First-principles data

At the DFT (r2SCAN) level, hexagonal Ta2NbSnC2 (P63/mmc) shows a calculated density of 11.71 g/cc, a cohesive energy of 7.23 eV/atom and a density of states at the Fermi energy of 0.412 per eV per atom.
According to DFT (r2SCAN), an orthorhombic In2TeO5(013) slab (Pnma) has a surface energy per unit area of 0.43 J/m^2.
According to the study of doping limits (r2SCAN, against HSE06's band edges), orthorhombic SmBS3 (Pna21) has an E_CBM − E_pin for n-type doping of 0.94 eV, an E_pin(p-type) − E_VBM of 0.47 eV and a higher of the two doping limits, each measured into the gap from its band edge of 0.94 eV.
At the DFT (r2SCAN) level, monoclinic Rh2In2Sb (P21/m) shows an elastic shear modulus of 48 GPa and an E-modulus of 127 GPa.
According to DFT (r2SCAN), orthorhombic YAsS (Pnma) has an elongation of the Wulff shape of 1.09, a flatness of the minimum-surface-energy crystal shape of 1.23, a Wulff area ratio A_{hkl}/A_total for the dominant form of 49 %, a weighted surface energy of the Wulff shape of 0.71 J/m^2, a formation energy E_f of 5 nm NPs of -1.676 eV/atom and a sphericity of the equilibrium crystal shape of 0.90.
According to r2SCAN+rVV10, a tetragonal Ba2Sr2Cu2MgScO5TeSeF(001) slab (P4/nmm) has a semilocal electron affinity χ = E_vac − EC of 0.27 eV and a semilocal ionisation potential IP = E_vac − EV of 1.91 eV.
At the DFT (r2SCAN) level, the (100) surface of Co6GeSi (Pmmn) shows a workfunction of 4.88 eV.
According to DFT (r2SCAN), LiGaAlSbO6 (Pna21) has an elastic shear modulus of 69 GPa and an E-modulus of 178 GPa.
According to r2SCAN+U, orthorhombic MgNi2O3 (Immm) has a calculated density of 5.72 g/cc and an E_compound − E_competing phases of 3 meV/atom.
According to a learned potential, on slabs that it relaxed and DFT didn't, orthorhombic LaSi (Cmcm) has a ⟨γ⟩_Wulff (MLIP-relaxed slabs, not DFT-relaxed) of 1.06 J/m^2, a Wulff area fraction of the main facet family from slabs relaxed with a machine-learning potential but not with DFT of 46 %, a flatness of the Wulff polyhedron based on surface slabs relaxed only with a machine-learned force field of 1.08, an equilibrium crystal shape (ECS) elongation from MLFF-relaxed slabs without DFT relaxation of 1.24 and a sphericity Ψ of the Wulff construction from slabs optimized with a machine-learned interatomic potential and not with DFT of 0.91.
According to DFT (r2SCAN), BaScThZrN4 (P2/m) has a mean atomic volume of 15.4 Å3/atom.
According to r2SCAN, at 300 K with vibrations, Na2PtCuAl4Ge2 (I4/mmm) has a r2SCAN volume at 300 K including vibrational effects of 18.29 Å3/atom.